DFT results

Formula	Case	Method	Remark	A_iso(¹⁷O) [MHz]	Smallest-magnitude principal value of the ¹⁷O hyperfine tensor [MHz]	Principal ¹⁷O hyperfine coupling constant of intermediate magnitude [MHz]	¹⁷O hyperfine tensor eigenvalue of greatest magnitude [MHz]
amorphous In-Ga oxide (In:Ga = 1:5)	O atom (neighbours Ga at 1.83 Å (which has 3 O), Ga at 1.89 Å (5 O), Ga at 1.99 Å (5 O); 2.93 Å from the defect) at an O vacancy (charge +1; the missing O was bonded to 3 Ga; nearest metals Ga at 1.8 Å, Ga at 1.8 Å, Ga at 2.1 Å, Ga at 3.6 Å and Ga at 3.7 Å)	r2SCAN meta-GGA	not checked against measurements; a learned potential made the glass; this form is never the stable one in HSE06	-52.4	-40.3	-40.6	-76.3
a-In–Ga–Zn–O with cation ratio In:Ga:Zn = 2:1:3	O atom (neighbours Ga at 1.86 Å (which has 3 O), Ga at 1.88 Å (4 O), In at 2.13 Å (5 O), In at 2.49 Å (5 O); 3.24 Å from the defect) at an O vacancy holding one H (charge 0; as H on metal; the missing O was bonded to 1 In and 3 Zn; nearest metals Zn at 1.9 Å, Zn at 2.2 Å, In at 2.2 Å, Zn at 2.4 Å and Zn at 3.2 Å)	LAK on r²SCAN geometries	not checked against measurements; a learned potential made the glass; it may ionize in a larger cell; this form is never the stable one in HSE06	-78.6	-69.8	-70.0	-96.1